MnSeO₄ [Pnma], N at the O position (2-fold site), N doping level: 6.25% by MS2 (remark: not the ground state) => net spin moment of the cell 19 μB, largest spin moment on one atom 4.565 μB
(110) Zr₂Ag₃ surface [I4/mmm], film 4.7 angstroms in thickness by r2SCAN+SOC (remark: doubtful: it includes the strain energy of another functional's geometry) => surface energy 1.44 J/m2
Ni₃Cu₇ [C2/m] by PBEsol+DMFT => largest lasting moment of a d shell in the paramagnet 0.197 μB, largest instantaneous moment of a d shell 0.974 μB, mass enhancement of the quasiparticles 1.498
(100) PtNi₂ surface [C2/m], film 11.6 angstroms in thickness by PBEsol => net magnetic moment 0.60 μB/atom
Sb3Se4, neutral Se vacancy (6-fold site) in a sheet, 28-atom cell by PBEsol => height between the outermost atoms 10.02 Å, mean outward shift of the defect site's first shell of neighbours -0.459 Å, largest shift of a host atom 2.571 Å
GaAlSeS [P3m1], freestanding sheet, number of layers: 1 by r2SCAN+D3(BJ) => hole mass (harmonic mean over directions) 0.279 m_e
Nb₂W₂S₇Te [P3m1], Sb at the Nb position (3-fold site), Sb doping level: 25% by rev-vdW-DF2 => density of states within about 0.4 eV of the Fermi level 0.376 states/eV per atom
InBP2 [R3m] by PET-MAD-S 1.6 (machine-learned potential) (remark: without LO-TO splitting) => highest zone-center phonon frequency 753 cm-1
CaMg₈Al₄ [C2/m], neutral Mg self-interstitial, supercell size: 26 atoms by PBEsol => density of states within about 0.4 eV of the Fermi level 0.401 states/eV per atom
(100) Sc₂CoAl₄Ge₂ surface [I4/mmm], film 8.0 angstroms in thickness by r2SCAN => density of states within about 0.2 eV of the Fermi level 0.583 states/eV per atom
La₃PSe₂ [C2/m], neutral P self-interstitial, supercell size: 36 atoms by PBEsol => density of states within about 0.4 eV of the Fermi level 0.441 states/eV per atom
Hf₅NbRu₆ [Immm] by LDA => calculated band gap 0.00 eV
Pb₄O₂SBr₂ [C2/m] by PBEsol => formation energy -1.02 eV/atom
Hf₃Zr₇Ga₃Sb₃ [P-62m], neutral Hf-on-Zr antisite defect (15-fold site), supercell size: 32 atoms by SG4 => density of states within about 0.4 eV of the Fermi level 0.617 states/eV per atom
AlSiO₃ [P-31m] by r2SCAN => volume 10.7 Å³/atom
CsRbLi₂Br₄ [Imm2] by PBEsol => mean distance from Cs to its 16 nearest neighbours 3.975 Å
HfPdZn₂ [F-43m] by SevenNet-0 (machine-learned potential) => volume 16.3 Å³/atom
RhTaO4 [P2/c], neutral Cu interstitial, 48-atom cell, from the pure elements by r2SCAN => formation energy 3.45 eV
stannite Cu₂ZnGeS₄, Cl at the S position, Cl doping level: 5% by PBE0-1/3 => calculated gap between filled and empty levels 2.281 eV, net spin moment of the cell 1 μB, largest spin moment on one atom 0.243 μB
Ti₂AlO [P6₃/mmc], neutral Ti vacancy, supercell size: 32 atoms by PBEsol => density of states within about 0.4 eV of the Fermi level 0.566 states/eV per atom
YSc₂Pd₄In [R-3m], neutral Sc-on-Y antisite defect, 32-atom supercell, referenced to the pure elements by PBEsol => formation energy -0.27 eV
chalcopyrite CdSiP₂ by r2SCAN => formation energy -0.29 eV/atom; vs experimental value: formation enthalpy = -108.8 kJ/mol
In₃GaAl₂As₆ [Cm], Pb at the In position (site 2 of 3), on 1 of 9 sublattice sites by r2SCAN => substitution energy 1.54 eV
Ag₂In [Pnma], neutral In-on-Ag antisite defect (site 1 of 2), 24-atom supercell, Ag-rich conditions by r2SCAN => formation energy 0.57 eV